{"compound": "the Sc vacancy on Si-terminated CrB-type ScSi(110)", "system": "ideal cut, lowest-energy termination", "method": "RPBE", "remark": "the same calculation in r2SCAN missed its lab check on pure metals' adatoms; its lowest form is 2 × Si vacancy plus Sc vacancy plus 2 × Si adatom; a lower path may exist; a lower form of the defect may exist; uses lower magnetic states in which it wasn't relaxed; this ideal face wouldn't be stable in equilibrium", "migration energy along [001] [eV]": 1.97, "total activation energy of diffusion (E_form + E_mig) in the [001] direction, stoichiometric crystal at 300 °C [eV]": 3.11, "ΔE_mig (∥ [001], relative to lowest metastable state on path) [eV]": 1.20, "transition state energy E_TS along [001] with the unreconstructed defect as the energy zero [eV]": 1.16, "energy barrier to migration at right angles to [001] [eV]": 5.94, "Arrhenius activation energy for diffusion (formation + migration) at right angles to [001], stoichiometric material at 300 °C [eV]": 7.08}
{"compound": "amorphous InGaZnO4 with a low mass density of 5.24 g cm⁻³", "system": "In atom (bonded to 6 O; 3.40 Å from the defect) at interstitial H (charge +1; as a hydroxyl; nearest metals Ga at 2.5 Å, Zn at 2.7 Å, In at 2.9 Å, Ga at 3.0 Å and In at 3.0 Å)", "method": "r2SCAN", "remark": "not checked against measurements; a learned potential made the glass; without the cell's charged background, about 0.2 eV higher per unit of positive charge; with the core hole its sign may differ", "ΔE_B(In 1s, initial state) with respect to the pristine-film In average [eV]": 0.15, "initial-state indium 1s core-electron binding energy minus that of the same atom without the defect [eV]": 0.05}
{"compound": "initially bare Si0.5Ge0.5(100), with buckled dimers (p(2×2)), after adsorbing 9.8 Br per nm²", "system": "removal of one surface atom as SiBr4(g), 1.23 nm² slab cell", "method": "r²SCAN+rVV10", "remark": "not checked against measurements; a rebuilt layer, which a real surface needn't reach; an upper bound; one random arrangement of the alloy", "ΔE_rem (minimum over sites found, any ligands supplied by the surface) [eV]": 0.70}
{"compound": "LaScO3 in the ilmenite (FeTiO3-type) structure", "system": "under stress-free conditions", "method": "r²SCAN+rVV10", "remark": "not checked against measurements; the ilmenite-type cell's phonons weren't tested", "relative phase energy E − E(perovskite) [meV per formula unit]": 764.9}
{"compound": "dissociation of MoF3Cl2 into MoF2Cl2 and F in the gas phase", "method": "B2GP-PLYP-D3(BJ)//ωB97X-D3(BJ)", "remark": "not checked against measurements", "bond dissociation energy at 0 K [eV]": 3.72}
{"compound": "alpha-quartz SiO2", "space_group": "P3221", "system": "B on Si's site next to F on O's site, charge 0, C1 symmetry, local vibrational mode: the 3rd highest of 5, in a phonon gap", "method": "r2SCAN", "remark": "its lab check passed, but had no case like this", "¹¹B→¹⁰B isotope shift of the harmonic frequency for the defect's B atom [cm⁻¹]": 7.2}
{"compound": "bare InP(110)", "system": "surface In atom (bonded to 3 P, and to Cl of the adsorbate; 0.3 Å below the adsorbate-free surface's top heavy atom) beside reacted HCl (split into Cl (on In) and H (on P)), coverage 0.68 per nm²", "method": "r²SCAN ΔSCF on r²SCAN+rVV10 geometries", "remark": "its lab check passed, but had no case like this; its calibration, in a metal, may not carry over; other products may be lower", "BE(In 3d5/2) relative to E_vac of the surface prior to adsorption (single-line experimental calibration) [eV]": 448.89}
{"compound": "an isolated pair of neutral Sc and Ag atoms", "system": "lowest electronic state found, positive if the Ag end is positive", "method": "scalar-relativistic r²SCAN", "net electric dipole at a pair distance of 0.6 Å [D]": -4.10, "net electric dipole at a pair distance of 0.7 Å [D]": -3.07, "net electric dipole at a pair distance of 0.8 Å [D]": -3.13, "net electric dipole at a pair distance of 0.9 Å [D]": -3.76, "net electric dipole at a pair distance of 1 Å [D]": -4.47, "net electric dipole at a pair distance of 1.1 Å [D]": -5.00}
{"compound": "amorphous TiO2 surface with an OH density of 4.1 nm⁻²", "system": "reaction O-H* + butanal → O-(butanal·H)*, 10 Pa gas pressure, 1.46 nm² cell", "method": "transition-state theory on ωB97M-V//r²SCAN+rVV10", "remark": "r2SCAN+rVV10 missed its lab check on sticking probabilities; one patch of a glass that a learned potential made", "Arrhenius activation energy at 250 °C, relative to the adsorbed state [eV]": 0.73, "log10[k(250 °C)/s⁻¹] for the adsorbed precursor state reacting": 4.9, "log k_b (base 10, backward reaction, s⁻¹) at 250 °C": 8.8, "lg(r_f / s⁻¹) per site, reverse reaction excluded, T = 250 °C": 2.3}
{"compound": "amorphous InGaZnO_x (In/Ga/Zn molar ratio 1/3/2)", "system": "Ga atom (with a share of the trapped electrons; neighbours O at 1.83, 1.88 and 1.95 Å; nearest metal Ga at 2.87 Å; 1.61 Å from the defect) at an O vacancy (charge 0; the missing O was bonded to 2 Ga and 1 Zn; nearest metals Ga at 1.6 Å, Ga at 1.7 Å, Zn at 1.8 Å, Ga at 3.7 Å and Zn at 3.9 Å)", "method": "r2SCAN", "remark": "a learned potential made the glass", "change in s-orbital occupation in the atomic sphere relative to the same atom in the defect-free structure": 0.06}
{"compound": "amorphous-phase In2O3", "system": "O atom (neighbours In at 2.08 Å (which has 5 O), In at 2.12 Å (6 O), In at 2.14 Å (6 O)), quenched structure 2, no defects", "method": "LAK ΔSCF on r²SCAN geometries", "remark": "not checked against measurements; a learned potential made the glass", "core-electron binding energy shift ΔCEBE of O 1s from the O mean in the defect-free film [eV]": -0.03}
{"compound": "amorphous oxide of In and Zn in the atomic ratio 1:5", "system": "O atom (bonded to 1 In and 2 Zn; 2.85 Å from the defect) at an O vacancy holding two H (charge +2; as one H on metal and a hydroxyl; the missing O was bonded to 3 In; nearest metals In at 2.1 Å, In at 2.2 Å, In at 2.9 Å, Zn at 3.5 Å and In at 3.6 Å)", "method": "HSE06 on r²SCAN geometries", "remark": "such values missed their lab check; a learned potential made the glass", "C_Q (e²qQ/h) of ¹⁷O [MHz]": 5.36}
{"compound": "O2 on GaN(0001) terminated by a 3:1 mix of NH2 and NH3 on the top Ga atoms", "system": "0.95 intact molecules per nm²", "method": "rev-vdW-DF2//r²SCAN+rVV10", "remark": "not checked against measurements; the slab has an unscreened polarization field", "adsorbate binding energy E_b (more negative = stronger binding) [eV]": -0.09}
{"compound": "one Ir atom on free-standing graphene with a divacancy whose 4 rim atoms are replaced by O", "method": "RPBE on r²SCAN+rVV10 geometries", "remark": "the same calculation in r2SCAN+rVV10 missed its lab check", "transition-state energy for penetration relative to the free atom [eV]": -0.55, "energy at the through-sheet saddle point with respect to an adatom on the defect-free sheet [eV]": 0.10}
{"compound": "clean Ru(0001) surface", "system": "reaction [C4H10O3P]H* + Ru(EtCp)2 → [C4H10O3P]Ru(EtCp)* + EtCpH (Ru(EtCp)2 = bis(ethylcyclopentadienyl)ruthenium) at a full inhibitor layer of butylphosphonic acid (bound by BuPO3H2 → PC4H10O3* + ½ H2; 5.7 per nm²), less one molecule per cell,, 10 Pa gas pressure, 1.57 nm² cell", "method": "transition-state theory on r²SCAN+rVV10", "remark": "not checked against measurements; from a constrained structure, not a true saddle; the reference layer relaxed to a lower form; with estimated vibrations", "log10 of the prefactor of the reaction from the adsorbed state in s⁻¹ at 250 °C": 12.8, "log10[k(250 °C)/s⁻¹] for the adsorbed precursor state reacting": -23.8}
{"compound": "polar orthorhombic (Pca21) Hf0.5Zr0.5O2 with Gd on 6.25% of the cation sites and compensating vacancies on 1.56% of the O sites", "system": "(001) film at +1% biaxial strain, one quasi-random Hf15Zr15Gd2O63 cell, uniform polarization reversal with oxygen crossing the cation planes, through Pbcm", "method": "r²SCAN+rVV10", "remark": "not checked against measurements", "ferroelectric switching barrier [meV per formula unit]": 147.1, "energy difference between the reversed and initial states at fixed dopant positions [meV per formula unit]": 4.5, "P_s = ΔP/2 along the c axis [μC/cm2]": 67.2}
{"compound": "gaseous Mg(NH2)(OiPr)", "system": "name: amido(isopropoxo)magnesium", "method": "ωB97M-V without VV10//ωB97X-D3(BJ)", "remark": "not checked against measurements", "isotropic static electronic polarizability [Å^3]": 11.2}
{"compound": "amorphous Al2O3 with 7.2 OH per nm²", "system": "MoF6 adsorbed on a full inhibitor layer of ethanol (bound by EtOH + OH* → C2H5O* + H2O; 5.4 per nm²), less one molecule per cell,, 1.11 nm² cell", "method": "transition-state theory on optB88-vdW//r²SCAN+rVV10", "remark": "not checked against measurements; one patch of a glass that a learned potential made; the slab has a lower form; with estimated vibrations", "Arrhenius parameter E_a of molecular desorption at 400 °C [eV]": 0.87, "log10 of the rate constant for non-dissociative desorption in s⁻¹ at 250 °C": 9.9, "log10 of the rate constant for non-dissociative desorption in s⁻¹ at 400 °C": 11.7, "log10 of the rate constant for non-dissociative desorption in s⁻¹ at 550 °C": 12.9}
{"compound": "one Ni atom on free-standing monolayer 1H-MoS2 with two S vacancies, one in each face and as close as they can be", "method": "HSE06+rVV10 on r²SCAN+rVV10 geometries", "remark": "the same calculation in r2SCAN+rVV10 missed its lab check", "binding strength at the deepest site, measured from the isolated atom (positive if bound) [eV]": 3.29, "energy of the lowest-energy site referenced to the adatom on the pristine sheet [eV]": -0.98}
{"compound": "clean Mo(110) surface", "system": "reaction Ru(tmm)(CO)3 → Ru(tmm)(CO)2* + CO* (Ru(tmm)(CO)3 = tricarbonyl(trimethylenemethane)ruthenium) at a full inhibitor layer of butylphosphonic acid (bound by BuPO3H2 → PC4H10O3* + ½ H2; 5.9 per nm²), 10 Pa gas pressure, 1.54 nm² cell", "method": "transition-state theory on r²SCAN+rVV10", "remark": "not checked against measurements; a surface atom is drawn up, over an unknown barrier; from a constrained structure, not a true saddle; its electronic state is in doubt; the inhibitors move aside, over an unknown barrier; with estimated vibrations", "log10 of the prefactor of the reaction from the adsorbed state in s⁻¹ at 250 °C": 10.8, "log10[k(250 °C)/s⁻¹] for the adsorbed precursor state reacting": -83.3}
{"compound": "InN", "space_group": "P6_3mc, no. 186", "system": "Zn_In at the (10-10) IDB* inversion domain boundary, q = -1", "method": "r2SCAN", "zinc Bader net charge at the nearest site to the fault plane [e]": 1.12, "nearest-neighbor distance of Zn on the site nearest the fault plane [Å]": 2.051, "Bader charge on Zn in the bulk-like region far from the fault [e]": 1.12, "d_NN(Zn) far from the fault [Å]": 2.076}
{"compound": "β-Ga2O3", "space_group": "C2/m", "system": "C on O's site, charge +1, spin 1/2, on the O site with 3 Ga at a mean 1.87 Å, about Cs symmetry, nucleus: O with 4 Ga at 1.91 to 2.07 Å, 2.73 Å from the atom with the most spin, mean of 2 alike", "method": "r²SCAN on HSE06 geometries", "remark": "this charge is never the stable one; in a test radical the isotropic part was over 25% off the all-electron value", "isotropic hyperfine parameter a for ¹⁷O [MHz]": -9.53, "¹⁷O axial hyperfine parameter b with A∥ = a + 2b [MHz]": -5.30}
{"compound": "amorphous Si3N4 with 4.3 NH2 and 4.3 NH per nm², carrying the product of Mo(PhEt)2 → Mo(PhEt)* + PhEt", "system": "reaction Mo(PhEt)* + H2 → Mo(H2)* + PhEt (with further changes of bonds, with the co-reactant's H-H bond parted), 10 Pa gas pressure, 1.16 nm² cell", "method": "transition-state theory on HSE06-D3(BJ)//r²SCAN+rVV10", "remark": "not checked against measurements; a lower path may exist; its edge-sharing tetrahedra may be unusually reactive; one patch of a glass that a learned potential made; other bonds change too; the precursor's own reaction is doubtful; the saddle covers only part of the step; the slab has a lower form", "Arrhenius activation energy at 250 °C, relative to the adsorbed state [eV]": 1.66, "log10[k(250 °C)/s⁻¹] for the adsorbed precursor state reacting": -4.3, "log k_b (base 10, backward reaction, s⁻¹) at 250 °C": 1.3, "log10 of the reactive sticking coefficient at 250 °C": -17.1}
{"compound": "diamond cubic Si", "space_group": "Fd-3m", "system": "Zn on Si's site next to Zn on Si's site, charge +1, spin 1/2, about C2h symmetry, nucleus: Si with 3 Si at 2.33 to 2.36 Å and 1 Zn at 2.41 Å, 4.05 Å from the atom with the most spin, mean of 4 alike", "method": "DD-PBE0 on HSE06 geometries", "remark": "probably depends on the cell's size; sensitive to the k-mesh", "spin density integrated over the atom's Voronoi cell [electrons]": 0.030}